{"compound": "Sc8RhCu2", "space_group": "C2/m", "method": "DFT-r2SCAN", "field gradient Vzz (Rh) [×10²¹ V/m²]": -5.25, "field gradient's asymmetry (Rh)": 0.79, "field gradient Vzz (Cu) [×10²¹ V/m²]": -4.01, "field gradient's asymmetry (Cu)": 0.51, "quadrupole coupling size (Cu) [MHz]": 21.3, "highest NQR line (Cu) [MHz]": 11.1}
{"compound": "BSiTa4", "space_group": "No. 124", "method": "DFT-r2SCAN", "field gradient Vzz (Ta) [×10²¹ V/m²]": 7.11, "field gradient's asymmetry (Ta)": 0.41, "quadrupole coupling size (Ta) [MHz]": 545, "highest NQR line (Ta) [MHz]": 115, "field gradient Vzz (Si) [×10²¹ V/m²]": 4.04, "field gradient's asymmetry (Si)": 0.00}
{"compound": "rubidium mercury indium chloride RbHgInCl4", "space_group": "No. 11", "method": "r2SCAN+rVV10", "field gradient Vzz (Rb) [×10²¹ V/m²]": -1.88, "field gradient's asymmetry (Rb)": 0.11, "quadrupole coupling size (Rb) [MHz]": 6.07, "highest NQR line (Rb) [MHz]": 3.04, "field gradient Vzz (In) [×10²¹ V/m²]": -8.27, "field gradient's asymmetry (In)": 0.62}
{"compound": "Sr3CeTh2As6", "space_group": "C2/m", "method": "r2SCAN+rVV10", "field gradient Vzz (Th) [×10²¹ V/m²]": 7.44, "field gradient's asymmetry (Th)": 0.00, "quadrupole coupling size (Th) [MHz]": 559, "highest NQR line (Th) [MHz]": 168}
{"compound": "Sc6Ag5Zn intermetallic", "space_group": "No. 65", "method": "DFT-r2SCAN", "field gradient Vzz (Zn) [×10²¹ V/m²]": 0.55, "field gradient's asymmetry (Zn)": 0.48, "quadrupole coupling size (Zn) [MHz]": 1.62, "highest NQR line (Zn) [MHz]": 0.467}
{"compound": "Y4BiPSe2", "space_group": "P2/m", "method": "r2SCAN+rVV10", "field gradient Vzz (Bi) [×10²¹ V/m²]": 3.01, "field gradient's asymmetry (Bi)": 0.65, "quadrupole coupling size (Bi) [MHz]": 30.8, "highest NQR line (Bi) [MHz]": 4.95, "field gradient Vzz (P) [×10²¹ V/m²]": 0.64, "field gradient's asymmetry (P)": 0.75}
{"compound": "cesium vanadium bromide CsV3Br12", "space_group": "No. 161", "method": "r2SCAN+U+rVV10", "field gradient Vzz (Cs) [×10²¹ V/m²]": 4.51, "field gradient's asymmetry (Cs)": 0.00, "quadrupole coupling size (Cs) [MHz]": 0.374, "highest NQR line (Cs) [MHz]": 0.080, "field gradient Vzz (V) [×10²¹ V/m²]": -4.67, "field gradient's asymmetry (V)": 0.14}
{"compound": "potassium silver fluoride KAgF3", "space_group": "No. 62", "method": "DFT-r2SCAN", "field gradient Vzz (K) [×10²¹ V/m²]": 1.15, "field gradient's asymmetry (K)": 0.42, "quadrupole coupling size (K) [MHz]": 1.68, "highest NQR line (K) [MHz]": 0.863, "field gradient Vzz (Ag) [×10²¹ V/m²]": -12.6, "field gradient's asymmetry (Ag)": 0.04}